DFT results

ScTaO<sub>4</sub> [C2/c, No. 15] by GGA-PBEsol → crystal density 7.386 g/cc, mean NN distance 1.940 Å, cell parameter a 6.735 Å, length of lattice vector b 10.54 Å, length of lattice vector c 4.918 Å, lattice parameter β (conventional cell) 131.7 degrees
CaSi<sub>2</sub> [I4/mmm, No. 139] by GGA-PBEsol → crystal density 2.750 g/cc, mean NN distance 2.683 Å, cell parameter a 3.373 Å, length of lattice vector c 10.22 Å, d<sub>min</sub>(Ca–any atom) 2.983 Å [experiment: CaSi2 (C12, R-3m): density = 2.5 g/cm³]